DFT results

Ag4InBi in F-43m by HSE -> volume 21.2 Å³/atom